First-principles data

According to LDA, a (100)-oriented tetragonal CaCo2As2 surface (P4/nmm) (4.0 Å thin film) (remark: doubtful: it includes the strain energy of another functional's geometry) has a surface formation energy of 1.20 J m-2.
At the PBEsol level, the (001) surface of Ni4Al (I4/m) (3.5 Å film) shows a surface formation energy of 2.50 J m-2.